Simulation summary

Ca3SbBO3 in P63/mmc (ion: Cu, by: interstitial, directions: 1) was studied in a search for hops corrected in HSE06 (with a learned potential, which alone relaxed some or all structures), where its migration barrier for interstitial Cu along the easiest path, by HSE06 equals 0.33 eV.
Sr5Ta4O15 in P-3m1 was studied in a search for hops corrected in HSE06 (with a learned potential, which alone relaxed some or all structures), where its migration barrier for interstitial Cu along the easiest path, by HSE06 equals 0.961 eV.